Simulation summary

La2PtAlSi2 (Imm2) was studied in PBE, where its volume equals 22.8 Å³/atom.

Sn₂HfTiO₆ (Amm2, no. 38) was studied in PW91, where its formation energy equals -2.40 eV/atom.

Within SCAN, W₂Mo₂Ge₃Si₅ (Amm2, no. 38) is found to have a density of states within about 0.4 eV of the Fermi level of 0.119 states/eV per atom.

Hf₂Si₄C₅ (R-3m, no. 166) was studied in rev-vdW-DF2 (remark: doubtful: it includes the strain energy of another functional's geometry), where its formation energy equals -0.26 eV/atom.

Within LAK, La2Sc2InGa2N7 (Imm2) (remark: doubtful: it includes the strain energy of another functional's geometry) is found to have a formation energy of -0.88 eV/atom.

InGa₂P₃ (Cmc2₁, no. 36) was studied in PBE, where its lattice constant a equals 3.977 Å, its lattice constant b equals 20.76 Å, its lattice constant c equals 6.564 Å, its density equals 4.255 g/cm³, its mean distance to the nearest neighbour equals 2.412 Å and its shortest distance from Ga to its first shell of neighbours equals 2.376 Å.

NaY2FeO6 (R-3) was studied in WC+U, where its largest spin moment on one atom equals 2.923 μB.

Within LDA, Fe3PdPtNi (P3m1) is found to have a volume of 12.2 Å³/atom.

Within PBE, SrPbRu2O6 (Fm-3m) is found to have a formation energy of -1.33 eV/atom.

Al₄As₃PO₁₆ (I-4, no. 82) was studied in PBE, where its volume equals 16.8 Å³/atom.

ordered Hf₀.₂₅Zr₀.₇₅O₂ (I-42m, no. 121) was studied in HSE06@PBE, where its theoretical smallest direct gap equals 6.252 eV.

TiSnSi₂O₈ (Immm, no. 71) was studied in PBEsol (remark: doubtful), where its electron effective mass equals 1.92 m_e.